According to r2SCAN+rVV10, a free-standing (011) slab of nonpolar orthorhombic (Pbcn) ZrO$_2$ with 8 cation layers (planes indexed using lattice constants 5.0, 5.6, 5.2 Å, after adsorption of 2 H$_2$O on each face of the 38 Å² cell) (remark: not checked against measurements; the Pbcn crystal isn't quite a minimum; it may have no barrier to the lower form; only metastable) has a surface stress along the cell's 5.03 Å edge (positive if tensile) of 0.27 N/m, a surface stress perpendicular to the cell's 5.03 Å edge (positive if tensile) of 5.01 N/m and a magnitude of the shear surface stress along the cell's 5.03 Å edge of 0.00 N/m.

At the PBEsol on r2SCAN geometries level, Ta hopping between interstitial positions in TiN (titanium mononitride) (space group Fm$\bar{3}$m) (remark: not checked against measurements; a lower path may be missing) shows a migration barrier (in all three dimensions) of 2.66 eV and a solution energy at the highest saddle (against bulk Ta) of 12.71 eV.